We ran r2SCAN ΔSCF on r2SCAN+rVV10 geometries on a C atom (bonded to 3 H and N; one of 6 alike) of intact adsorbed HfCp(NMe2)3 on HfO2(-111) (monoclinic, hydroxylated, 2.3 terminal OH nm⁻² + 2.3 bridging OH nm⁻²) (coverage 0.76 per nm²) (remark: its lab check passed, but had no case like this) and found that its C 1s core-electron binding energy (CEBE) from the adsorbate-free substrate's vacuum level on a scale anchored to one measured line is 290.53 eV.